Co7B3 (space group No. 186), iron-for-cobalt substitution (FeCo) (site 1 of 3), 1 in every 28 substituted by r²SCAN -> substitution energy -0.08 eV
CuPd2Fe, (100) film, ~8 Å slab cut parallel to {110} of the tetragonal parent structure, with Ag occupying the outermost Cu sites by LDA -> work function 4.94 eV